At the PBE level, Mo2Ti2CN [No. 119] shows a near-Fermi-level density of states (DOS, window half-width ≈ 0.2 eV) of 0.837 states/eV per atom.
According to LDA, B2 TiPt [Pm-3m] has a near-Fermi-level density of states (DOS, window half-width ≈ 0.2 eV) of 1.413 states/eV per atom and an average Fermi velocity of 3.938 10⁵ m/s.
According to LDA, a sheet of ZrMoSe2Te2 has a near-Fermi-level density of states (DOS, window half-width ≈ 0.2 eV) of 0.623 states/eV per atom.
According to AM05, beta-RuTa has a near-Fermi-level density of states (DOS, window half-width ≈ 0.2 eV) of 1.470 states/eV per atom and an average Fermi velocity of 3.344 10⁵ m/s.
According to PBE, ordered Nb0.5Ta0.5VSi2 [No. 47] (at 8 GPa) has a near-Fermi-level density of states (DOS, window half-width ≈ 0.2 eV) of 0.574 states/eV per atom.
According to r2SCAN, gold [No. 225] has a near-Fermi-level density of states (DOS, window half-width ≈ 0.2 eV) of 0.272 states/eV per atom, an average Fermi velocity of 14.16 10⁵ m/s and a melting point of 814.7 K. When it is measured, the melting point is 1063 °C (bulk).
At the PBE level, YGd [No. 166] (remark: not the ground state) shows a near-Fermi-level density of states (DOS, window half-width ≈ 0.2 eV) of 1.817 states/eV per atom, an average Fermi velocity of 2.528 10⁵ m/s, a spin polarization near the Fermi level of -19.60 % and a largest local spin magnetic moment μ_spin of 6.899 Bohr magnetons.
According to r²SCAN+rVV10, ReB2-type ruthenium diboride has a near-Fermi-level density of states (DOS, window half-width ≈ 0.2 eV) of 0.331 states/eV per atom.
According to PBEsol, Pb2TaCGe2 [No. 156] has a near-Fermi-level density of states (DOS, window half-width ≈ 0.2 eV) of 0.468 states/eV per atom.
At the PBEsol level, NiAs-type molybdenum mononitride [No. 194] (+1% uniaxial strain along [0001], other dimensions held) shows a near-Fermi-level density of states (DOS, window half-width ≈ 0.2 eV) of 0.811 states/eV per atom, an average Fermi velocity of 3.606 10⁵ m/s, a strain energy per atom of 1.630 meV per atom and a stress along the uniaxial loading direction (positive for tension) of 5.754 GPa.
According to LDA, MoNbS4 [No. 160] has a near-Fermi-level density of states (DOS, window half-width ≈ 0.2 eV) of 0.416 states/eV per atom.
According to PBE, WVGeSi3 [No. 38] has a near-Fermi-level density of states (DOS, window half-width ≈ 0.2 eV) of 0.338 states/eV per atom.